First-principles data

1. Sr2CoO2Cl2 (I4/mmm): r2SCAN density of states within about 0.2 eV of the Fermi energy 0.088 states/eV per atom, electron spin polarization in an energy window around EF -32.98 %, max. atomic spin moment ms 2.382 Bohr magnetons